At the rev-vdW-DF2 level, the band of the Al-N stretch of NH2 bonded to Al (2 modes per cell) at the reacting site after the step N-H* + Hf(NMe2)4 → N-Hf(NMe2)3* + HNMe2 on (10-10) face of AlN whose topmost Al atoms each carry one NH2 and whose topmost N atoms each carry one H (0.9 nm² surface cell) (remark: not checked against measurements; the product may have lower forms) shows an infrared intensity (per cell, field normal to the surface) of 21 km/mol.

According to r2SCAN, sulfur diffusing interstitially in Ti in P63/mmc (at the highest saddle for in-plane diffusion in (001), S coordinated by 6 Ti, host Ti displaced off lattice sites) (remark: rough, from a coarse k-mesh) has a relaxation volume of 17.5 Å³.

According to r²SCAN+rVV10, an F atom (bonded to C; F-C 1.37 Å; one of 4 alike) of intact adsorbed hexafluorobutadiene on clean GaN(10-10) (adsorbed at an areal density of 1.01/nm²) has a height above the adsorbate-free surface's top heavy atom of 1.9 Å.

According to HSE06, substitutional nitrogen (N_O) near the interface in an amorphous HfO2-on-In2O3 stack, both layers amorphous (depth in a-In2O3 = 5.5 Å, relative to interface 1) (remark: one site in one model; a metastable level; the glass itself may hold the carrier; includes a wider rearrangement of the stack; an unsure charge correction; this method missed its lab check) has a transition level above valence band of amorphous In2O3 (+7/+6) of 1.99 eV.